Simulation summary

Crystal  System  Method  Remark  Result
free-standing α-PbO2-type (Pbcn) SnO2(001) slab with 6 cation layers  indices based on a 4.7 × 5.7 × 5.2 Å unit cell, 2×1 supercell, coverage of 3 HF per 54 Å² on each side  r2SCAN on r2SCAN+rVV10 geometries  not checked against measurements; sensitive to the arrangement of H  magnitude of the difference between its faces' vacuum levels 0.00 eV
free-standing (110)-cut membrane of rutile-structured GeO2 (P42/mnm) comprising 4 cationic layers  2×1 surface unit cell, area 36 Å², HCl adsorbed on both sides, 2 on each  r2SCAN+rVV10  not checked against measurements; sensitive to the arrangement of H  magnitude of the difference between its faces' vacuum levels 0.01 eV; change in ionisation energy from the bare film (from the bulk band edge, mean of both faces) -0.66 eV
vacuum-separated Hf0.5Zr0.5O2 (100) slab containing 8 cation planes and constructed from the tetragonal structure (space group P42/nmc)  indexing cell: 3.6 × 3.6 × 5.2 Å, cation order: alternating Hf/Zr planes, HF coverage: 3 per 37 Å² cell on each face  r2SCAN on r2SCAN+rVV10 geometries  not checked against measurements; it may have no barrier to the lower form; sensitive to the arrangement of H; only metastable  magnitude of the difference between its faces' vacuum levels 0.51 eV
isolated slab of 10 cation layers cleaved from bulk α-Ga2O3 (corundum, R-3c) along the (10-10) plane  planes indexed using lattice constants 5.0, 5.0, 13.4 Å, after adsorption of 3 H2O on each face of the 67 Å² cell  PBEsol on r2SCAN+rVV10 geometries  not checked against measurements; sensitive to the arrangement of H  magnitude of the difference between its faces' vacuum levels 0.00 eV
free-standing HfO2 slab (parent phase: monoclinic P21/c, orientation: (-101), cation layers: 8)  double-sided H2O adsorption, 3 per side per 35 Å² cell  r2SCAN on r2SCAN+rVV10 geometries  not checked against measurements; sensitive to the arrangement of H  magnitude of the difference between its faces' vacuum levels 0.01 eV